wurtzite ZnO, defect pair of a zinc vacancy and copper incorporated on the zinc sublattice (V(Zn)–Cu(Zn)), charge -1, spin 1, about Cs symmetry, nucleus: Cu with 4 O at 1.82 to 1.93 Å, part of the defect and with the most spin | PBEsol on HSE06 geometries (remark: transition-metal guests' couplings missed their lab check; the orbital term is left out, and may be large) | ⁶³Cu anisotropic HFCC T with A∥ = A_iso + 2T: 9.58 MHz